{"formula": "cubic GaN(100)/LaSF(001) stack", "xc": "r2SCAN+rVV10 with HSE06 band edges", "valence-band edge of the film above that of the substrate [eV]": 0.123, "conduction-band edge of the film above that of the substrate [eV]": 0.774}
{"formula": "KCl(100)/Ca₄As₂O(001) stack, lattice match 2", "xc": "r2SCAN+rVV10 with HSE06 band edges", "valence-band edge of the film above that of the substrate [eV]": -4.47, "conduction-band edge of the film above that of the substrate [eV]": 0.266}
{"formula": "Fm-3m NaCl(100) on I4/mmm BaO2(001), fit 2", "xc": "r2SCAN+rVV10 with HSE06 band edges", "valence-band edge of the film above that of the substrate [eV]": -1.83, "conduction-band edge of the film above that of the substrate [eV]": 0.997}
{"formula": "P42/mnm MgF2(100) on Pbam PbZrO3(011)", "xc": "r2SCAN+rVV10 with HSE06 band edges", "valence-band edge of the film above that of the substrate [eV]": -4.30, "conduction-band edge of the film above that of the substrate [eV]": 1.80}
{"formula": "LiZnN(110)/SrZrN₂(101̄4) stack, lattice match 2", "xc": "r2SCAN+rVV10 with HSE06 band edges", "valence-band edge of the film above that of the substrate [eV]": 0.284, "conduction-band edge of the film above that of the substrate [eV]": 1.04}
{"formula": "Fm-3m MgO(100) on I-42d CuAlTe2(001)", "xc": "r2SCAN+rVV10 with HSE06 band edges", "valence-band edge of the film above that of the substrate [eV]": -0.663, "conduction-band edge of the film above that of the substrate [eV]": 3.92}
{"formula": "Sr₃SiO₅(101)/Bi₂Se₃(0001) stack", "xc": "r2SCAN+rVV10 with HSE06 band edges", "valence-band edge of the film above that of the substrate [eV]": -1.20, "conduction-band edge of the film above that of the substrate [eV]": 4.20}
{"formula": "InAs(110)/PbTe(100) stack", "xc": "r2SCAN+rVV10 with HSE06 band edges", "valence-band edge of the film above that of the substrate [eV]": -0.184, "conduction-band edge of the film above that of the substrate [eV]": -0.279}
{"formula": "NaCl(100)/Sc₂Si₂O₇(110) stack", "xc": "r2SCAN+rVV10 with HSE06 band edges", "valence-band edge of the film above that of the substrate [eV]": 0.585, "conduction-band edge of the film above that of the substrate [eV]": 0.884}
{"formula": "P63/mmc YCuO2(11-20) on P63mc GaN(0001)A", "xc": "r2SCAN+rVV10 with HSE06 band edges", "valence-band edge of the film above that of the substrate [eV]": 0.785, "conduction-band edge of the film above that of the substrate [eV]": 1.51}
{"formula": "LiF(100)/AlInAs₂(112) [zincblende (110)] stack", "xc": "r2SCAN+rVV10 with HSE06 band edges", "valence-band edge of the film above that of the substrate [eV]": -5.94, "conduction-band edge of the film above that of the substrate [eV]": 4.51}
{"formula": "BaHI(001)/AlAs(110) stack", "xc": "r2SCAN+rVV10 with HSE06 band edges", "valence-band edge of the film above that of the substrate [eV]": -0.442, "conduction-band edge of the film above that of the substrate [eV]": 1.07}
{"formula": "BaZrO₃(100)/Ba₂SnO₄(001) stack", "xc": "r2SCAN+rVV10 with HSE06 band edges", "valence-band edge of the film above that of the substrate [eV]": 0.127, "conduction-band edge of the film above that of the substrate [eV]": 0.384}
{"formula": "CaO(100)/monoclinic HfO₂(101̄) stack, lattice match 2", "xc": "r2SCAN+rVV10 with HSE06 band edges", "valence-band edge of the film above that of the substrate [eV]": 0.311, "conduction-band edge of the film above that of the substrate [eV]": -0.0417}
{"formula": "SrF₂(111)/MgCl₂(0001) stack", "xc": "r2SCAN+rVV10 with HSE06 band edges", "valence-band edge of the film above that of the substrate [eV]": -0.124, "conduction-band edge of the film above that of the substrate [eV]": 1.95}
{"formula": "GaP(100)/cubic LaAlO₃(100) stack, lattice match 3", "xc": "r2SCAN+rVV10 with HSE06 band edges", "valence-band edge of the film above that of the substrate [eV]": 2.79, "conduction-band edge of the film above that of the substrate [eV]": 0.135}